First-principles data

Within optB88-vdW//rev-vdW-DF2, BHF$_2$/Ru(0001) (remark: the same calculation in rev-vdW-DF2 missed its lab check) is found to have a chemisorption or physisorption energy (negative if bound) of -0.91 eV and a formation energy taking HF(g), BH$_3$(g) and H$_2$(g) as reference states of -3.91 eV.
SiMe3(NMe2) adsorbed on bare α-Al2O3(0001) (coverage 0.73 × 10¹⁴ cm⁻², molecular state) was studied in HSE06-D3//r2SCAN+rVV10 (remark: not checked against measurements), where its E$_{slab}$+ads − E$_{slab}$ − E$_{ads}$,free equals -2.55 eV.
NEt3 adsorbed on diamond(100)-(2×1), with one H on each dimer atom (coverage 0.99 × 10¹⁴ cm⁻², molecular state) was studied in ωB97M-V//r2SCAN+rVV10 (remark: not checked against measurements), where its E$_{slab}$+ads − E$_{slab}$ − E$_{ads}$,free equals -0.60 eV.
CoCp(CO)2 adsorbed on Co(0001) was studied in optB88-vdW//rev-vdW-DF2 (remark: the same calculation in rev-vdW-DF2 missed its lab check), where its chemisorption or physisorption energy (negative if bound) equals -2.45 eV and its E$_f$ (vs. Co(s), CH$_4$(g), H$_2$O(g), H$_2$(g)) equals 7.11 eV.
C$_2$H$_4$ on a chlorinated rutile TiO$_2$(110) slab with 2.6 terminal and 2.6 bridging Cl per square nanometre (coverage 0.87 × 10¹⁴ cm⁻², molecular state) was studied in RPBE-D3//r2SCAN+rVV10 (remark: not checked against measurements; depends on the slab's thickness), where its E$_{slab}$+ads − E$_{slab}$ − E$_{ads}$,free equals -0.51 eV.
SiCl$_2$* on Si-terminated C54-TiSi$_2$(111) was studied in rev-vdW-DF2 (remark: this method missed its lab check), where its chemisorption or physisorption energy (negative if bound) equals -1.96 eV and its formation energy taking HCl(g), SiH$_4$(g) and H$_2$(g) as reference states equals -2.16 eV.
SiCl4 adsorbed on Si(110), with one H on each top Si atom (coverage 0.80 per nm², intact) was studied in RPA+rSE@PBEsol//r2SCAN+rVV10 (remark: not checked against measurements), where its E$_{slab}$+ads − E$_{slab}$ − E$_{ads}$,free equals -0.29 eV.
Within rev-vdW-DF2, SiCl(CH$_3$)$_3$/W(110) (remark: this method missed its lab check) is found to have a chemisorption or physisorption energy (negative if bound) of -0.67 eV and a formation energy (gas-phase reference states: CH$_4$, SiH$_4$, HCl, H$_2$) of -1.01 eV.
SiF$_4$/Mo(321) was studied in optB88-vdW//rev-vdW-DF2 (remark: the same calculation in rev-vdW-DF2 missed its lab check), where its chemisorption or physisorption energy (negative if bound) equals -0.35 eV and its formation energy taking HF(g), SiH$_4$(g) and H$_2$(g) as reference states equals -5.71 eV.
Si$_3$H$_8$ on Si-terminated hexagonal MoSi$_2$(10$\bar{1}$1) was studied in optB88-vdW//rev-vdW-DF2 (remark: the same calculation in rev-vdW-DF2 missed its lab check), where its chemisorption or physisorption energy (negative if bound) equals -0.62 eV and its E$_f$ (vs. SiH$_4$(g), H$_2$(g)) equals -0.43 eV.
Within r2SCAN+rVV10, H$_2$O on the bare rhenium (0001) surface (coverage 0.95 × 10¹⁴ cm⁻², molecular state) (remark: this method missed its lab check) is found to have an E$_{slab}$+ads − E$_{slab}$ − E$_{ads}$,free of -0.71 eV.
Mo(CO)6 adsorbed on an amorphous SiO2 surface with 2.1 –OTMS and 2.1 OH per nm² (coverage 0.69 per nm², intact) was studied in RPBE-D3//r2SCAN+rVV10 (remark: not checked against measurements; one small patch, and a learned potential made the glass; the surface is metastable, as it has a lower form), where its E$_{slab}$+ads − E$_{slab}$ − E$_{ads}$,free equals -0.65 eV.